amorphous InZnO_x (In/Zn = 2/1), O atom (neighbours In at 2.01 Å (which has 5 O), In at 2.08 Å (5 O), In at 2.13 Å (6 O); 3.47 Å from the defect) at an O vacancy holding one H (charge +1; as H on metal; the missing O was bonded to 2 In and 1 Zn; nearest metals Zn at 1.8 Å, In at 2.1 Å, In at 2.6 Å, In at 3.7 Å and Zn at 3.8 Å)
functional: DFT (r2SCAN)
remark: not checked against measurements; a learned potential made the glass; includes a lasting rearrangement of the glass; without the cell's charged background, about 0.2 eV higher per unit of positive charge; with the core hole its sign may differ
O 1s BE shift (initial state only) vs. mean O BE of the defect-free film: -0.09 eV
defect-induced initial-state shift in the O 1s binding energy of the same atom: -0.57 eV

amorphous mixed oxide of indium, gallium and zinc in the atomic proportions 1:3:2, O atom (bonded to 1 In and 2 Ga; 2.76 Å from the defect) at an O vacancy (charge 0; the missing O was bonded to 3 Ga; nearest metals Ga at 1.6 Å, Ga at 2.5 Å, Zn at 2.6 Å, Ga at 2.6 Å and Ga at 3.3 Å)
functional: DFT (r2SCAN)
remark: not checked against measurements; a learned potential made the glass; with the core hole its sign may differ
O 1s BE shift (initial state only) vs. mean O BE of the defect-free film: 0.12 eV
defect-induced initial-state shift in the O 1s binding energy of the same atom: -0.34 eV